r2SCANh predicts that PbMg7Hg8O16 in C2/m has an enthalpy of formation of -1.5 eV atom⁻¹. r2SCAN meta-GGA gives IrO₁₂Sb₆ in R-3, no. 148 a shear modulus of 14 GPa and an E-modulus of 35 GPa. r2SCAN meta-GGA predicts that a C interstitial in C₄TaV₅ in C2/m, no. 12 has a binding energy for single-C insertion of 1.38 eV, a ΔV on adding one C atom of 3.9 Å^3 and a change in total magnetization of the cell upon insertion of one C atom of 0.00 μB. an optimally tuned hybrid with spin-orbit coupling predicts that GeO₁₄Ti₃Y₄ in R-3m, no. 166 has a calculated electronic band gap of 5.0 eV. r2SCAN meta-GGA predicts that tetragonal pentatantalum trisilicide has an average energy of a set of vacancies of 2.09 eV. HSE06 hybrid DFT gives NaLaTi2O6 in R3 a V/N of 11 Å³ per atom. HSE06, as a correction to r2SCAN+rVV10 predicts that a CdHg₂S₃(010) slab in Cc, no. 9 has an IP (HSE06) of 6.36 eV and an electron affinity χ of the lowest-energy surface calculated with HSE06 of 5.41 eV. G₀W₀@r2SCAN predicts that CuF₆Sr₂ in Cmce, no. 64 (start: r²SCAN) has a G0W0 quasiparticle band gap (r2SCAN starting point) of 6.66 eV, a G0W0/r2SCAN lowest spin-allowed direct bandgap of 6.89 eV, a spin splitting of the conduction band edge (r2SCAN+G0W0) of 1.61 eV and an exchange splitting of the valence band maximum from G₀W₀ on top of r²SCAN of 0.20 eV.